Simulation summary

Compound  Symmetry  Case  Method  Remark  Result
bare Ta(110) slab  -  surface Ta atom (bonded to 10 Ta, and to O and C of the adsorbate; 0.1 Å above the adsorbate-free surface's top heavy atom; one of 5 alike) beside the adsorbed product of the step W(CO)5* → W(CO)4* + CO* (earlier: W(CO)6 dissociates at its bond to CO), at a coverage of 0.81/nm²  r2SCAN on r2SCAN+rVV10 geometries  the product may have lower forms  Bader charge on Ta in the ground state 0.33 e; net Bader charge of the core-ionized tantalum atom, core-hole charge included -0.41 e; max–min spread in initial-state Ta 4f7/2 chemical shifts among like atoms 0.25 eV
amorphous mixed oxide of indium, gallium and zinc in the atomic proportions 2:3:1  -  O atom (neighbours Ga at 1.86 Å (which has 4 O), Ga at 1.87 Å (4 O), In at 2.20 Å (6 O)), quenched sample no. 6, free of defects, convolved with a 1 eV broadening function, energies calibrated on the observed peak of ZnO  r2SCAN with half a core hole  such values missed their lab check; a learned potential made the glass  O K-edge onset energy (σ = 0.25 Mb) 532.58 eV; center of gravity of the O K-edge absorption from 528 to 548 eV 538.66 eV; photon energy hν of the single maximum in the O K-edge photoabsorption cross-section 536.0 eV
the reaction CH3CHCHC* → CH2CHCHC* + H* on Mo/Si-terminated tetragonal MoSi2(110)  -  -  optB88-vdW//rev-vdW-DF2  not checked against measurements  reaction energy at infinite separation of the adsorbed species 0.39 eV
gaseous TePhCl  -  name: chloro(phenyl)tellurium  binary-encounter-Bethe (BEB) theory on G0W0 levels//ωB97X-D3(BJ)  this method missed its lab check  peak electron-impact total ionization cross section (TICS) 22.8 Å²
a shorted capacitor of polar (Pca21) ZrO2 (001) between N-ended WN(0001) electrodes  -  8 cation planes thick, NiAs-type WN strained to fit the film, abrupt single-domain model, polarization counted from cubic fluorite  LDA on r2SCAN+rVV10 geometries  the same calculation in r2SCAN+rVV10 missed its lab check; the electrode is strained by up to 6.8%; an electrode reconstructed; includes any change in the interface's bonding  n-type Schottky barrier for P away from the electrode relative to P toward it -1.96 eV
baddeleyite-type hafnium dioxide  -  Al$_{Hf}$–V$_{O}$ center, oxygen site having 4 hafnium neighbours, mean distance 2.20 Å, excess of spin-up over spin-down worth 1 μB at charge 0 and 0 μB at charge -1, charge 0 relaxed to a metastable form  HISS  -  mass-weighted structural difference ΔQ = (Σ m$_{i}$ ΔR_i²)^½ between charge states 0 and -1 2.81 amu^½ Å; largest shift in atomic position between the relaxed 0 and -1 charge states 0.11 Å
adsorbate-free Ag(111) surface  -  ordered monolayer of the sulfonic acid C6H6O3S (R-SO3H → RSO3* + ½ H2, R = phenyl), areal density 4.63 nm⁻², 2-molecule supercell  r2SCAN+rVV10 on rev-vdW-DF2 geometries  this kind of calculation missed its lab check; such changes were mostly too negative  work function shift ΔΦ on coating -1.05 eV
Si adatom on Nb(110)  -  1.6 Si/nm², most stable site  rev-vdW-DF2  -  maximum host-atom displacement Δr$_{max}$ 0.15 Å; lattice distortion energy of the host 0.20 eV
a-InGaO (In:Ga = 1:1)  -  In atom (neighbours O at 2.09, 2.11, 2.11 and 2.14 Å; H at 1.99 Å; nearest metal In at 3.14 Å; 1.99 Å from the defect) at an O vacancy holding one H (charge 0; as H on metal; the missing O was bonded to 1 In and 2 Ga; nearest metals In at 2.1 Å, Ga at 2.1 Å, Ga at 2.2 Å, Ga at 3.1 Å and In at 3.4 Å)  DFT (r2SCAN)  a learned potential made the glass; this form is never the stable one in HSE06  local s spin magnetization inside the PAW sphere 0.003 electrons; p spin population ρ$_{p}$ inside the atom's PAW sphere 0.004 electrons; d-orbital spin population in the atom's PAW sphere 0.003 electrons
hydroxylated anatase TiO$_{2}$(001) with 4.7×10¹⁴ cm⁻² terminal OH groups  -  reaction O-H* + O-Ti(OMe)3* → (O)2Ti(OMe)2* + MeOH (later ligand exchange; following O-H* + Ti(OMe)4 → O-Ti(OMe)3* + MeOH; the grafted Ti is bonded to one O and one OH of the surface), 1.28 nm² supercell  r2SCAN+rVV10  may be largely strain; other bonds change too  d(Ti-O) of the new bond, product 1.89 Å
gas-phase conversion of W(CH$_{3}$O)Cl$_{4}$ to W(CH$_{3}$O)$_{2}$Cl$_{3}$ via protonolysis by CH$_{3}$OH with release of HCl  -  -  ωB97X-D3(BJ)  -  ΔS‡(298 K, 1 bar) relative to separated reactants on the doublet surface -177.7 J/(mol K); ZPE(TS) − ΣZPE(isolated reactants) for the doublet path -7.0 kJ mol⁻¹
reaction Ru(CH2CHCHCH2)(PhEt)* → Ru(PhEt)* + CH2CHCHCH2* on Ru(10-15) precovered with 1.2 PhEt per nm²  -  1.69 nm² cell, PhEt: ethylbenzene  r2SCAN+rVV10//rev-vdW-DF2  the same calculation in rev-vdW-DF2 missed its lab check on clean surfaces' barriers; an adsorbate's ring lies on the surface, and has nearly left its metal; the barrier may be too high, as the path starts above the reactants' lowest state; the saddle has no imaginary mode on a rigid slab  transition-state energy relative to the adsorbed reactant 0.79 eV
V_O–N complex near the m-HfO$_{2}$(001)/a-SiO$_{2}$ interface  -  m-HfO$_{2}$ side of interface 1, defect-interface separation 1.5 Å  DFT (r2SCAN)  one site in one model; one charge is only metastable; includes a wider rearrangement of the stack; the same calculation in HSE06 missed its lab check  (+5/+4) charge transition level above the VBM of monoclinic HfO$_{2}$ -0.19 eV
[Zn(NO$_{3}$)$_{3}$(H$_{2}$O)$_{3}$]⁻(aq)  -  octahedral, singlet, ligand bound by 3 O; ligand, in any protonation state: nitrate  B3LYP-D4/C-PCM with no outer waters  -  d(O–H) of the most positively charged hydrogen 0.971 Å; vibrational ZPE 321.9 kJ mol⁻¹; coordination number of the Zn center 6
Co at the coincidence interface of Ir(111) with N-terminated wurtzite AlN(000-1)  -  one solute atom per 0.77 nm², matched at 4:3 surface cells, rotated by 30°, AlN strained by 1% and 1%  DFT (r2SCAN)  not checked against measurements; an idealized interface, with no sites tried inside the AlN  segregation energy at the most stable site, relative to a substitutional site in bulk Ir (negative = favorable segregation) -0.27 eV
Ta$_{4}$N$_{3}$  #139  Ir$_{N}$, defect rock-salt structure with ordered vacancies, lowest of the crystallographically distinct sites  DFT (r2SCAN)  not checked against measurements; the ideal crystal is unstable in this method  solution energy of Ir relative to bulk Ir and N$_{2}$ 7.19 eV
a-InGaZnO$_{4}$ (cooling rate 3 K/ps)  -  O atom (bonded to 1 Ga and 3 Zn; to 2 Ga and 2 Zn without the defect; 2.49 Å from the defect) at an O vacancy with one H 3.4 Å away (charge -1; as H on metal; the missing O was bonded to 2 Ga and 2 Zn; the metals nearest to the vacant site are Zn at 1.3 Å, Zn at 1.6 Å, Ga at 2.3 Å, In at 2.8 Å and Ga at 3.2 Å)  DFT (r2SCAN)  not checked against measurements; a learned potential made the glass; it may ionize in a larger cell; metals trap two of the electrons, and in HSE06 such forms are almost never as stable as charge +1; without the cell's charged background, about 0.2 eV higher per unit of positive charge; with the core hole its sign may differ  ΔE$_{B}$(O 1s, initial state) with respect to the pristine-film O average -0.19 eV; initial-state O 1s core-level shift (CLS) from the same atom's binding energy in the pristine structure -0.34 eV
the gas-phase ligand exchange TaH3Cl2 + BH3 → TaH4Cl + BH2Cl  -  -  collision-limit rate theory on PBE0-D3(BJ)//ωB97X-D3(BJ)  not checked against measurements; no saddle was found, and the real rate may be far lower; the pair may be trapped as a complex  decadic logarithm of an upper limit on the reaction rate constant in cm³ per molecule per second at 100 °C in the high-pressure limit -23.5; decadic logarithm of an upper limit on the reaction rate constant in cm³ per molecule per second at 200 °C in the high-pressure limit -20.2; decadic logarithm of an upper limit on the reaction rate constant in cm³ per molecule per second at 300 °C in the high-pressure limit -18.1; decadic logarithm of an upper limit on the reaction rate constant in cm³ per molecule per second at 400 °C in the high-pressure limit -16.6
Ge(111), with one Br on each top Ge atom  -  etch step (*Ge)2GeBr2 + HF(g) → (*Ge)GeBr2F + *GeH (HF breaking the Ge-Ge back bond; once the site has reacted with 1 Br2), 1.25 nm² cell  HSE06-D3(BJ)//r2SCAN+rVV10  r2SCAN+rVV10 missed its lab check on barriers; a barrierless path may exist; a higher saddle may lie on the way; an adsorbed atom starts beneath the surface; includes the strain of a crowded layer; its electronic state is in doubt; other bonds change too; the path was followed in a higher electronic state; the saddle covers only a later part of the step  E$_{TS}$ relative to the separated reactants -0.38 eV
the reaction SiHCl3* → SiHCl2* + Cl* on Ni/Si-terminated NiSi(111) precovered with 8.6 CO per nm²  -  1.16 nm² cell  harmonic transition-state theory on optB88-vdW//rev-vdW-DF2  the same calculation in rev-vdW-DF2 missed its lab check on clean surfaces' barriers; the surface itself rearranges; the barrier may be too high, as the path starts above the reactants' lowest state; the layer rearranges into a higher form than its reference, and a lower one may exist; further bonds break past the saddle  log10 of the forward rate coefficient in s⁻¹ at 200 °C -12.9; log10 of the forward rate coefficient in s⁻¹ at 300 °C -8.4; log10 of the forward rate coefficient in s⁻¹ at 400 °C -5.3
α-Al2O3  R-3c  Ga on Al's site next to a vacancy of O, in its lowest form at each charge  hybrid DFT (HSE06)  not checked against measurements  transition level ε(0/-) measured from the VBM 7.20 eV; pressure coefficient of the energy separation from the VBM up to the (0/-1) level 31 meV/GPa; d(E$_{C}$ − E$_{T}$)/dp, 0/-1 level 21 meV/GPa
the reaction Zr(CH3O)(MeCp)2(CH3)* → Zr(cyclo[C(CH2)CHCHCHCH])(CH3O)(MeCp)(CH3)* + H* on Al-terminated D023-ZrAl3(110)  -  -  harmonic transition-state theory on r2SCAN+rVV10//rev-vdW-DF2  the same calculation in rev-vdW-DF2 missed its lab check on barriers  log10 of the forward rate coefficient in s⁻¹ at 200 °C -3.0; log10 of the forward rate coefficient in s⁻¹ at 300 °C -0.3; log10 of the forward rate coefficient in s⁻¹ at 400 °C 1.7; log10 of the reverse rate coefficient in s⁻¹ per surface site at 300 °C, for unit coverages of the reacting species -1.0; log10 of the reaction probability per incident gas molecule at 300 °C -8.5
C on O's site with added H near the interface of amorphous Al2O3 on amorphous InGaZnO4  -  6.3 Å into the amorphous InGaZnO4 from interface 2  HISS  one site in one model; the defect moves or rebonds away from this site; an unsure charge correction; its depth differs with its charge; the passivant doesn't stay bonded at the defect; not checked against measurements  passivation reaction energy referenced to H$_{2}$ molecules, with the Fermi level at mid-gap of amorphous InGaZnO$_{4}$ (negative = exothermic) -1.36 eV
reaction Rh(cod)(Cp)* → Rh(cyclo[CH2CH2CHCHCH2CHCHCH])(Cp)* + H* on Rh(211) precovered with 7.3 CO per nm²  -  1.78 nm² cell, cod: 1,5-cyclooctadiene  RPBE//rev-vdW-DF2  an adsorbate's ring lies on the surface, and has nearly left its metal; the barrier may be far too high, as the path may not begin at the reactant's lowest pose; the reactant is unbound in this method, so this means little  transition-state energy relative to the adsorbed reactant 1.92 eV
amorphous mixed oxide of indium, gallium and zinc in the atomic proportions 2:1:3  -  Zn atom (bonded to 4 O at 1.85 to 2.35 Å), pristine structure from quench run 7  HSE06 on r2SCAN geometries  such values missed their lab check; a learned potential made the glass  ⁶⁷Zn quadrupolar coupling constant C_Q 50.2 MHz
a-InZnO (In:Zn = 2:1)  -  O atom (bonded to 4 In; to 3 In without the defect; 3.72 Å from the defect) at an O vacancy (charge +2; the missing O was bonded to 4 In; nearest metals In at 2.4 Å, In at 2.4 Å, In at 2.7 Å, In at 2.9 Å and Zn at 3.6 Å)  DFT (r2SCAN)  such values missed their lab check; a learned potential made the glass  ¹⁷O quadrupolar coupling constant C_Q 2.11 MHz; EFG asymmetry parameter η 0.55
In$_{2}$O$_{3}$ (amorphous)  -  In atom (bonded to 5 O; to 6 O without the defect; 2.29 Å from the defect) at an O vacancy holding two H (charge 0; as two H on metals; the missing O was bonded to 3 In; nearest metals In at 2.2 Å, In at 2.3 Å, In at 2.4 Å, In at 3.2 Å and In at 3.2 Å)  DFT (r2SCAN)  not checked against measurements; a learned potential made the glass; with the core hole its sign may differ  ΔE$_{B}$(In 1s, initial state) with respect to the pristine-film In average 0.35 eV; initial-state In 1s core-level shift (CLS) from the same atom's binding energy in the pristine structure 0.55 eV
monoclinic HfO$_{2}$(001) sandwiched between Ti$_{3}$AlC(001) electrodes  -  Al atom (bonded to 11 Ti at 2.81 to 2.97 Å; 3.1 Å from the defect's centre; 4.1 Å into the electrode from the electrode's other outer plane) at a Ti vacancy (4.1 Å into the electrode from the electrode's outer plane) in a stack  r2SCAN ΔSCF  atoms' shifts narrowly missed their lab check; one small model of the interface; the stack's own moments are left out  Al 2p core-electron binding energy (CEBE) from the Fermi level, with one-line calibration to experiment 71.90 eV
MgO (magnesium monoxide)  -  B$_{Mg}$–V$_{O}$ center, charge 0, spin 1/2, about Cs symmetry, nucleus: O with 6 Mg at 2.09 to 2.18 Å, 4.55 Å from the atom with the most spin, mean of 2 alike  hybrid DFT (HSE06)  -  Fermi contact hyperfine coupling a$_{iso}$ of ¹⁷O -15.3 MHz; electron–nuclear dipolar coupling constant T for ¹⁷O (A∥ = A$_{iso}$ + 2T) -1.51 MHz; e²qQ/h for ¹⁷O -0.52 MHz; EFG asymmetry parameter η 0.48; net spin within the atom's Voronoi cell 0.012 electrons; integrated s spin density inside the atomic PAW sphere 0.002 electrons
the aqueous cleavage of the Si-N bond of Si(CH2SiH3)(OH)2-NHSiH3 (a cluster model of SiCN) by H3PO4 with H3O⁺  -  3 further explicit waters, etchant at 1 mol/L, its parts already together, associative path  ωB97M-V/SMD//B3LYP-D4  this method missed its lab check; ωB97M-V's Si-N barriers are far below those from measured etch rates  Δ‡G at 25 °C (greatest increase from the reactants or any preceding local minimum) 43.8 kJ mol⁻¹; log10 of the pseudo-first-order Eyring rate constant per bond in s⁻¹ at 25 °C and 1 mol/L preassociated etchant 5.1
aqueous Si-B bond cleavage of SiH$_{2}$(OH)-BH$_{3}$⁻ (boron-doped silicon cluster model) by NH$_{2}$O⁻  -  extra explicit H2O: 3, etchant: 1 mol/L, pathway: direct, no adduct  LC-ωPBE-D3(BJ)/SMD//B3LYP-D4  this method missed its lab check; continuum solvation is poor at so high a charge  relative Gibbs energy of the pre-reactive complex (25 °C, separated reactants as zero) 16.4 kJ mol⁻¹; Gibbs free energy change from the isolated reactants to the first transition state, which involves hydrogen transfer, at 25 °C 127.5 kJ mol⁻¹; Gibbs energy change on forming the intermediate (bond not yet broken) from the isolated reactants at 25 °C 76.9 kJ mol⁻¹; Gibbs energy of the second transition state relative to the separated reactants, Si–O forms and Si–B breaks, 25 °C 81.6 kJ mol⁻¹; Gibbs free energy of the product complex relative to the separated reactants at 25 °C -79.2 kJ mol⁻¹
Cu$_{3}$Al  #59  isolated [010] wire in vacuum, 0.6 nm in diameter,, repeat unit Al$_{3}$Cu$_{9}$ (12 atoms), axes chosen so that a is shorter than b  RPBE on rescaled r2SCAN geometries  partly reconstructed from the ideal cut  density of states at the Fermi level 0.506 states/(eV atom)